{"compound": "Pt2CuAl4", "space_group": "R-3m", "method": "MACE-MPA-0 (machine-learned potential)", "Voigt–Reuss–Hill shear modulus [GPa]": 42.05, "Young's modulus E in the Hill approximation [GPa]": 114.4, "C11 [GPa]": 219.4, "C12 [GPa]": 110.6, "C13 [GPa]": 91.51, "C33 [GPa]": 208.4}
{"compound": "Pt2PdNi4", "space_group": "C2/m", "system": "spins alternating (010) planes", "method": "BEEF-vdW", "total magnetic moment per atom [μ_B/atom]": 0.00}
{"compound": "antifluorite diberyllium carbide", "method": "RPA@r2SCAN", "formation energy per atom [eV per atom]": -0.36, "experiment": "formation enthalpy -28 kcal/mol (298 K)"}
{"compound": "ScTiCu4In2", "space_group": "P4/mmm", "system": "P4/mmm order with 100% unlike pairs", "method": "GGA-PBEsol", "density of states N(E) averaged over approximately EF ± 0.4 eV [states/eV per atom]": 0.350}
{"compound": "Co3Ni5", "space_group": "P4/mmm", "system": "on the lattice of Co3Cu5", "method": "GGA-PBEsol", "remark": "doubtful", "magnetocrystalline anisotropy per atom (positive favours an easy axis over an easy plane) [meV per atom]": 0.063, "MAE per unit volume (positive for easy-axis anisotropy) [MJ/m³]": 0.913}
{"compound": "Sn4Ge4SeSTe6", "space_group": "P-1", "system": "+2.4% biaxial strain in the (001) plane", "method": "PBE0", "calculated band gap [eV]": 0.97}
{"compound": "Ba2Zn7Al", "space_group": "P-4m2", "method": "r2SCAN meta-GGA", "mean atomic volume [Å^3/atom]": 22.1}
{"compound": "PbHg3Te4", "space_group": "I-42m", "method": "GGA-PBEsol", "remark": "doubtful: the gap is so narrow that the bands may be inverted", "conduction-band effective mass [mₑ]": 0.18}
{"compound": "BaCaTaNbO6", "space_group": "F-43m", "method": "PBEsol+DMFT", "maximum long-time d-shell magnetic moment in the paramagnetic phase [μB]": 0.314, "largest instantaneous d-shell moment m_inst [μB]": 1.566, "ratio of the quasiparticle effective mass to the band mass": 1.242}
{"compound": "Ti8Ge", "space_group": "I4/mmm", "system": "+1% uniaxial strain along [110]", "method": "GGA-PBEsol", "mean atomic volume [Å^3/atom]": 16.2}
{"compound": "Mn3AlB4", "space_group": "Pmmm", "method": "r2SCAN+rVV10", "calculated band gap [eV]": 0.00}
{"compound": "BaCoZn3", "space_group": "Pm-3m", "method": "r2SCAN meta-GGA", "mean atomic volume [Å^3/atom]": 21.1}
{"compound": "H4CoO2F2", "space_group": "C2/m", "method": "vdW-DF", "total magnetic moment per atom [μ_B/atom]": 0.33}
{"compound": "YCr2Si2", "space_group": "I4/mmm", "system": "+2% biaxial strain in the (001) plane", "method": "TM", "total magnetic moment per atom [μ_B/atom]": 0.00}
{"compound": "Ga2Al2N3Sb", "space_group": "Cm", "method": "r2SCAN+rVV10", "density of states N(E) averaged over approximately EF ± 0.2 eV [states/eV per atom]": 0.160}
{"compound": "RuNiPtGa", "space_group": "F-43m", "system": "on the lattice of RuNiPtAl", "method": "r2SCAN meta-GGA", "total magnetic moment per atom [μ_B/atom]": 0.52}